compound & symmetry & case & theory & remark & result & experiment \\
\hline
AgCuHgSnSe4 & I-4 & - & r²SCANh & - & net magnetic moment 0.0 μB/atom & - \\
Ca$_4$IrO$_6$ (calcium iridium oxide) & R$\bar{3}$c & - & DFT-HSE06 & - & calculated least direct gap 1.31 eV & - \\
barium carbonate (BaCO$_3$) & R3m & (11$\bar{2}$0) surface plane & DFT-r2SCAN & - & ionization energy 5.4 eV & - \\
lithium tetrafluoroantimonate (LiSbF$_4$) & P2$_1$2$_1$2$_1$ & NSP calculation & r²SCAN+rVV10 & - & formation energy -2.8 eV/atom & - \\
Y-Zn compound YZn$_3$ & Pnma & (010) surface plane, slab: large & RPBE & - & adsorption energy of Cl by RPBE -2.40 eV; adsorption energy of OH by RPBE -1.90 eV; adsorption energy of Cl less that of OH by RPBE -0.495 eV & - \\
BaLa8CoSi6O26 & P3 & - & DFT-r2SCAN & - & net magnetic moment 0.0 μB/atom & - \\
Nb3Rh & Pm-3n & - & r²SCAN+rVV10 & - & density 9.36 g/cm³; energy above competing phases -26 meV/atom; cohesive energy 6.85 eV/atom; states at Fermi level 0.56 per eV per atom & - \\
zirconium pyrophosphate (ZrP$_2$O$_7$) & Pa$\bar{3}$ & - & DFT-r2SCAN & - & shear modulus 51 GPa; Young's modulus 136 GPa & shear modulus = 35 GPa (ceramic, about 96% dense, pressureless sintered), Young's modulus = 87 GPa (ceramic, about 96% dense, pressureless sintered) \\
I1 La5 Te4 & R$\bar{3}$m & - & r²SCAN+rVV10 & - & bulk modulus 58 GPa & - \\
Rb$_4$CaCl$_6$ (rubidium calcium chloride) & R$\bar{3}$c & - & DFT-HSE06 & - & calculated least direct gap 6.45 eV & - \\
Hf-Mn-Ga compound HfMn$_2$Ga$_5$ & I4/mmm & - & DFT-r2SCAN & - & bulk modulus 99 GPa & - \\
Cu$_4$GaP$_{10}$ (copper gallium phosphide) & R3m & - & DFT-r2SCAN & - & shear modulus 44 GPa; Young's modulus 114 GPa & - \\
Y6C2N & C2/m & - & r²SCAN+rVV10 & - & density 4.76 g/cm³; energy above competing phases 21 meV/atom; cohesive energy 5.86 eV/atom; states at Fermi level 0.54 per eV per atom & - \\
Cs$_2$PbO$_2$ (cesium lead oxide) & P$\bar{1}$ & - & r²SCAN+rVV10 & - & volume 28 Å³/atom & - \\
RbNpO$_3$ (rubidium neptunium oxide) & Pm$\bar{3}$m & (100) surface plane & RPBE & - & adsorption energy of O by RPBE 3.18 eV; adsorption energy of NH by RPBE 3.11 eV; adsorption energy of O less that of NH by RPBE 0.07 eV & - \\
As5 Sc6 Te1 & C2/m & - & DFT-r2SCAN & - & bulk modulus 88 GPa & - \\
Hf-Pd-Zn compound Hf$_2$Pd$_3$Zn & P4mm & (110) surface plane & DFT-r2SCAN & on (110), with the saddle 0.76 eV below the gas & barrier to splitting gaseous H2S in r2SCAN 0.00 eV & - \\
Ag$_3$PbP$_7$ (silver lead phosphide) & P2$_1$/m & - & DFT-r2SCAN & - & calculated band gap 0.8 eV & - \\
Ba3Ag4Sn4 & Immm & (101) surface & DFT-r2SCAN & - & surface energy 0.7 J/m2 & - \\
Cs$_2$In$_7$Sb (cesium indium antimonide) & P$\bar{4}$m2 & - & r²SCAN+rVV10 & - & net magnetic moment 0.0 μB/atom & - \\
LuSc7In24S48 & R3 & - & r²SCANh & - & calculated band gap 2.5 eV & - \\
Sc$_6$MoO$_{12}$ (scandium molybdenum oxide) & R$\bar{3}$ & - & DFT-r2SCAN & - & depth of the self-trapped hole's level 1.98 eV; hole self-trapping energy 0.68 eV & - \\
tantalum triselenide (TaSe$_3$) & P2$_1$/m & (10$\bar{2}$) surface plane & r²SCAN+D4 & - & work function 5.3 eV & - \\
Ag2In2Se3S & C2 & Zn on In's site & a hydrogen-like model (on r²SCAN+rVV10's band mass) & a hydrogen-like estimate & defect's acceptor level, above the valence-band top 0.04 eV; defect's deepest level, from the nearer band edge 0.04 eV & - \\